DFT results

| formula | space group | functional | electron effective mass m* [m0] |
|---|---|---|---|
| Ga2SeTe2 | Cc | DFT (PBEsol) | 0.23 |